Calculated properties

| crystal | symmetry | system | theory | remark | result |
|---|---|---|---|---|---|
| AgCu2Al5 | Cm, No. 8 | - | rVV10 | - | N(E) within ~0.4 eV of EF 0.287 states/eV per atom |
| LaPtGa2Al4 | P4/mmm, No. 123 | - | PBEsol+SOC | - | N(E) within ~0.4 eV of EF 0.216 states/eV per atom |
| TaPt3Se8 | P-3m1, No. 164 | - | r²SCAN | - | N(E) within ~0.4 eV of EF 0.221 states/eV per atom |
| PdZn2F6 | P-31m, No. 162 | - | WC | doubtful: a missing or small moment may come from starting with too little spin, or none | N(E) within ~0.4 eV of EF 0.563 states/eV per atom |
| ScNi2Zn | P4/mmm, No. 123 | - | AM05 | - | N(E) within ~0.4 eV of EF 0.457 states/eV per atom |
| La4GeTe3 | Cmmm, No. 65 | sulfur replacing tellurium (S_Te) (site 2 of 2), substitution level 1/12 | HSE06 | - | N(E) within ~0.4 eV of EF 0.351 states/eV per atom |
| SrAg9Zn3 | P-1, No. 2 | - | PBEsol | - | N(E) within ~0.4 eV of EF 0.339 states/eV per atom |
| La2Au2Ga | P4/mbm | - | r²SCAN+SOC | - | N(E) within ~0.4 eV of EF 0.650 states/eV per atom |
| Pt2Al3 | P-3m1 | - | mBEEF | - | N(E) within ~0.4 eV of EF 0.184 states/eV per atom |
| Ta4VN5 | P-6m2, No. 187 | nickel replacing vanadium (Ni_V), substitution level 1/4 | r²SCAN | - | N(E) within ~0.4 eV of EF 0.181 states/eV per atom; electron spin polarization in an energy window around EF 31.67 %; net spin magnetization integrated over the cell 3.287 Bohr magnetons; highest spin magnetic moment among all atomic sites 1.004 Bohr magnetons |
| ZrMoCN | P3, No. 143 | niobium replacing zirconium (Nb_Zr) (3-fold site), substitution level 1/9 | HSE12s | - | N(E) within ~0.4 eV of EF 0.335 states/eV per atom |
| PdCu5 | Cmmm | - | LDA (VWN) | - | N(E) within ~0.4 eV of EF 0.313 states/eV per atom |
| TiMo3Al12 | Cm, No. 8 | tungsten replacing molybdenum (W_Mo) (site 1 of 3), substitution level 1/6 | HSE06 | doubtful: the average over energy may be far from the value at the Fermi level itself, and can even change the other way | N(E) within ~0.4 eV of EF 0.257 states/eV per atom |
| InGa2AsSb2 | P3m1, No. 156 | neutral antisite arsenic on the gallium sublattice (As_Ga) (next to 4 Sb), 24 atoms per supercell | r²SCAN | - | N(E) within ~0.4 eV of EF 0.139 states/eV per atom |
| TiNb2Al9 | Fmmm, No. 69 | zinc replacing aluminum (Zn_Al) (site 4 of 4), substitution level 1/27 | r²SCAN+rVV10 | - | N(E) within ~0.4 eV of EF 0.295 states/eV per atom |
| Fe6PtPdNi4 | P4mm, No. 99 | copper replacing nickel (Cu_Ni) (site 3 of 4), x_Cu = 25% | WC | - | N(E) within ~0.4 eV of EF 0.814 states/eV per atom; electron spin polarization in an energy window around EF -43.28 %; net spin magnetization integrated over the cell 18.52 Bohr magnetons; highest spin magnetic moment among all atomic sites 2.726 Bohr magnetons |
| Pt2PdSi4 | R-3m, No. 166 | neutral nitrogen interstitial (N_i), 28 atoms per supercell | SOGGA | - | N(E) within ~0.4 eV of EF 0.329 states/eV per atom |
| Ti3NbCo8 | Cm, No. 8 | neutral titanium vacancy (V_Ti) (next to 12 Co, 3 Nb and 1 Ti), 36 atoms per supercell | HSE06 | - | N(E) within ~0.4 eV of EF 0.830 states/eV per atom |
| PbGe3 | I-42d | - | r²SCAN | - | N(E) within ~0.4 eV of EF 0.078 states/eV per atom |
| NbZn2Ga | P4/mmm, No. 123 | neutral antisite niobium on the gallium sublattice (Nb_Ga), 32 atoms per supercell | r²SCAN | - | N(E) within ~0.4 eV of EF 0.280 states/eV per atom |
| Cu6NbWTe8 | P-4m2, No. 115 | neutral antisite copper on the tellurium sublattice (Cu_Te) (next to 3 Cu and 1 W), 32 atoms per supercell | HSE12s | - | N(E) within ~0.4 eV of EF 0.188 states/eV per atom |
| D019 Ti3Sn | - | - | r²SCAN+D3(BJ)+SOC | - | N(E) within ~0.4 eV of EF 1.073 states/eV per atom |
| Ta4AuC2As | P-6m2 | - | MS0 | - | N(E) within ~0.4 eV of EF 0.346 states/eV per atom |
| Sr3Pt4Zn4 | I-42m | - | BEEF-vdW | - | N(E) within ~0.4 eV of EF 0.347 states/eV per atom |
| Ni9Zn2Sb | P4/mmm, No. 123 | phosphorus replacing antimony (P_Sb), substitution level 1/4 | PBEsol | - | N(E) within ~0.4 eV of EF 1.062 states/eV per atom; electron spin polarization in an energy window around EF -28.68 %; net spin magnetization integrated over the cell 9.68 Bohr magnetons; highest spin magnetic moment among all atomic sites 0.432 Bohr magnetons |
| MnAl | Pm-3m, No. 221 | tungsten replacing aluminum (W_Al), x_W = 25% | PBEsol | - | N(E) within ~0.4 eV of EF 0.811 states/eV per atom; electron spin polarization in an energy window around EF -76.66 %; net spin magnetization integrated over the cell 4.999 Bohr magnetons; highest spin magnetic moment among all atomic sites 1.331 Bohr magnetons |
| CoAl6Ge2 | P31m | - | HSE06 | - | N(E) within ~0.4 eV of EF 0.217 states/eV per atom |
| RhCu2Al3 | P4/mmm, No. 123 | - | r²SCAN-L | - | N(E) within ~0.4 eV of EF 0.329 states/eV per atom |
| Ti2TaGe6 | C222, No. 21 | silicon replacing germanium (Si_Ge) (next to 5 Ge, 1 Ta and 4 Ti), substitution level 1/24 | HSE06 | - | N(E) within ~0.4 eV of EF 0.262 states/eV per atom |
| La2Ni2SbP | P-6m2 | - | PBEsol | - | N(E) within ~0.4 eV of EF 0.593 states/eV per atom |
| covellite CuS | P63/mmc | - | WC | - | N(E) within ~0.4 eV of EF 0.329 states/eV per atom |
| Mg7Y3Ru | P63/mmc, No. 194 | nickel replacing ruthenium (Ni_Ru), substitution level 1/4 | HSE06 | - | N(E) within ~0.4 eV of EF 0.552 states/eV per atom |